First-principles data

Task: estimate the DFT-r2SCAN result for LiZnAsS$_4$ (space group I$\bar{4}$).
Answer: theoretical density 2.93 g cm⁻³, energy relative to competing phases 42 meV atom⁻¹ and cohesive energy (E$_{coh}$) 3.16 eV atom⁻¹

Task: estimate the r2SCAN+U+rVV10 result for Cu(NO3)2 (space group P21/c).
Answer: theoretical density 2.88 g cm⁻³ and energy relative to competing phases 30 meV atom⁻¹

Task: estimate the r2SCAN+rVV10 result for Zn$_2$Sb$_3$I (space group C2/c).
Answer: theoretical density 5.91 g cm⁻³, energy relative to competing phases 10 meV atom⁻¹ and cohesive energy (E$_{coh}$) 2.40 eV atom⁻¹

Q: What does r2SCAN+rVV10 give for zinc(II) selenide (space group Pbam)?
A: The theoretical density is 5.29 g cm⁻³, the energy relative to competing phases is 20 meV atom⁻¹ and the cohesive energy (E$_{coh}$) is 3.00 eV atom⁻¹.
Experiment gives ZnSe (F-43m) a density of 5.26 g/cm³ (300 K) and a cohesive energy of 124.5 kcal/mol.

Task: estimate the DFT-r2SCAN result for AgPt$_2$Se$_4$ (space group P2/m).
Answer: theoretical density 8.64 g cm⁻³, energy relative to competing phases 19 meV atom⁻¹ and cohesive energy (E$_{coh}$) 3.84 eV atom⁻¹

Task: estimate the r2SCAN+rVV10 result for Rb$_4$PbSnGe$_2$ (space group I$\bar{4}$).
Answer: theoretical density 4.49 g cm⁻³ and cohesive energy (E$_{coh}$) 2.57 eV atom⁻¹

Task: estimate the r2SCAN+rVV10 result for NaMg$_{23}$ON$_7$F$_{24}$ (space group P4mm).
Answer: theoretical density 3.23 g cm⁻³, energy relative to competing phases 27 meV atom⁻¹ and cohesive energy (E$_{coh}$) 4.69 eV atom⁻¹

Q: What does DFT-r2SCAN give for Ta$_3$Ru$_4$Cu$_2$ (space group I4/mmm)?
A: The theoretical density is 13.51 g cm⁻³, the energy relative to competing phases is 61 meV atom⁻¹, the cohesive energy (E$_{coh}$) is 6.55 eV atom⁻¹ and the density of states at the Fermi level is 0.63 per eV per atom.

Q: What does r2SCAN+rVV10 give for Sr$_3$C$_{14}$O$_3$ (space group P$\bar{1}$)?
A: The theoretical density is 3.49 g cm⁻³, the energy relative to competing phases is 86 meV atom⁻¹, the cohesive energy (E$_{coh}$) is 6.94 eV atom⁻¹ and the density of states at the Fermi level is 0.13 per eV per atom.

Task: estimate the DFT-r2SCAN result for HfCuSi (space group Pnma).
Answer: theoretical density 9.98 g cm⁻³, energy relative to competing phases -37 meV atom⁻¹, cohesive energy (E$_{coh}$) 5.61 eV atom⁻¹ and density of states at the Fermi level 0.39 per eV per atom

Task: estimate the DFT-r2SCAN result for Tl4MoO5 (space group I-4).
Answer: theoretical density 7.32 g cm⁻³, energy relative to competing phases 25 meV atom⁻¹ and cohesive energy (E$_{coh}$) 4.15 eV atom⁻¹

Q: What does DFT-r2SCAN give for Ta$_9$V$_2$S$_2$ (space group I4/mmm)?
A: The theoretical density is 13.25 g cm⁻³, the cohesive energy (E$_{coh}$) is 6.99 eV atom⁻¹ and the density of states at the Fermi level is 0.879 per eV per atom.